First-principles data

At the HSE12s level, the (001) surface of Mg2LaY2 (Cmcm) (5.5 Å film) shows a density of states within about 0.2 eV of the Fermi level of 1.034 states/eV per atom.
According to HSE06, a neutral native O interstitial (O_i) in Sc2YO4 (Cmcm, no. 63) (42 atoms per supercell, pure elements as reference) (remark: doubtful: it includes the strain energy of another functional's geometry) has a formation energy of -3.3 eV.
At the HSE12s level, a sheet of RhTeBr (P21/m) (4 layers) shows an ionization potential of 6.4 eV.
At the rVV10 level, a sheet of ZrS2I2 (P-1) (1 layer) shows a cleavage energy of 0.3 J/m².
According to PBEsol, Bi substituting for Te (next to 2 Ba, 1 Ca and 3 Sr) in BaSr2CaTe4 (P2/m) (1 in 16) (remark: doubtful: the moment doesn't fit the electron count, so bands are partly filled on this k-mesh) has a computed widest gap near the Fermi level of 0.997 eV and a computed gap between filled and empty levels of 0.000 eV.
At the PBEsol level, Pb substituting for In in AgInGeS4 (I-4) (1 in 5) shows a net spin moment of the cell of 0.926 μB and a largest spin moment on one atom of 0.117 μB.
At the PBEsol level, the (11-20) surface of CoAgCu5 (R3m) (5.2 Å film) shows a surface energy of 1.7 J/m².
According to PBEsol, a slab model of the (110) surface of AgAu3Sc2 (roughly 12 Å in thickness, outermost Ag sites occupied by Li) has a mean distance to the nearest neighbour of 2.794 Å, a height between the outermost atoms of 10.34 Å and a distance from a replaced site to the nearest atom of the rest of the film of 2.824 Å.
According to PBEsol+D3(BJ), Sn4CuAu3 (P-3m1, no. 164) has a density of states within about 0.4 eV of the Fermi level of 0.362 states/eV per atom.
At the r2SCAN level, the (100) surface of RhCo8 (I4/mmm) (7.5 Å film) shows a work function of 4.4 eV.
According to r2SCAN+rVV10, a (010)-oriented NbFeSr2O6 surface (P21/c, no. 14) (film 8.3 angstroms in thickness) (remark: not the ground state) has a surface energy of 1.5 J/m².
According to HSE06, a (100)-oriented AlGa4In surface (C2/m, no. 12) (film 10.2 angstroms in thickness) has a work function of 4.1 eV.
According to PBEsol, Ga7P3As4 (Imm2, no. 44) has a computed widest gap near the Fermi level of 0.939 eV and a computed gap between filled and empty levels of 0.939 eV.
According to HSE06, a slab model of the (11-20) surface of CuPtNb (roughly 9 Å in thickness, outermost Cu sites occupied by Mn) has a computed band gap of 0.0 eV.
At the PET-OMAD-S (machine-learned potential) level, Ba8Te2SeSI4 (Immm, no. 71) shows a formation energy of -1.7 eV per atom.
According to r2SCAN, AuPtCa2 (P21/m, no. 11) has a lattice constant a of 5.797 Å, a lattice constant b of 4.432 Å, a lattice constant c of 7.936 Å, a density of 8.207 g/cm³, a mean distance to the nearest neighbour of 2.917 Å and a β of the conventional cell of 110.4 °.